First-principles data

Task: estimate the r2SCAN result for ZrNiSi3 (space group Cmmm) (P = 3 GPa).
Answer: near-Fermi-level density of states (DOS, window half-width ≈ 0.2 eV) 0.197 states/eV per atom

Task: estimate the SCAN result for VCrFe4 (space group F-43m) (remark: doubtful).
Answer: near-Fermi-level density of states (DOS, window half-width ≈ 0.2 eV) 0.381 states/eV per atom, electron spin polarization in an energy window around EF 29.45 % and largest local spin magnetic moment μ_spin 3.192 μ_B

Task: estimate the LDA result for YHfFe2CGe2 (space group Cm) (P = 5 GPa).
Answer: near-Fermi-level density of states (DOS, window half-width ≈ 0.2 eV) 0.509 states/eV per atom

Task: estimate the LDA result for hexagonal WC (space group P-6m2) (-1.2% uniaxial strain along [1-100]).
Answer: near-Fermi-level density of states (DOS, window half-width ≈ 0.2 eV) 0.146 states/eV per atom, strain-induced change in total energy 2.742 meV atom⁻¹ and axial stress under uniaxial loading (tensile positive) -7.454 GPa

Task: estimate the r2SCAN result for Ta2Zn2C (space group R-3m) (in the Ta2Au2C lattice).
Answer: near-Fermi-level density of states (DOS, window half-width ≈ 0.2 eV) 0.444 states/eV per atom, C11 188.9 GPa, C12 89.30 GPa, C13 54.85 GPa, C33 153.9 GPa and C44 -3.31 GPa

Task: estimate the vdW-DF2 result for PtTi7 (space group Fm-3m) (remark: doubtful: the average over energy may be far from the value at the Fermi level itself, and can even change the other way).
Answer: near-Fermi-level density of states (DOS, window half-width ≈ 0.2 eV) 1.724 states/eV per atom

Q: What does r2SCAN give for InGa3N2As2 (space group P3m1)?
A: The near-Fermi-level density of states (DOS, window half-width ≈ 0.2 eV) is 0.065 states/eV per atom.

Task: estimate the PBEsol result for LaAu4Sn3 (space group P4/mmm).
Answer: near-Fermi-level density of states (DOS, window half-width ≈ 0.2 eV) 0.407 states/eV per atom